[HSE06+SOC] InAlS3 (space group #36), n-type conduction: peak relaxation-time-normalized power factor at room temperature with S at least 100 μV K⁻¹ in absolute value = 2.2 ×10¹⁰ W/(m K² s)
[r2SCAN+rVV10 and r2SCAN] SrBi2O(BO3)2 (space group #176): ⟨ħω_LO⟩ = 49 meV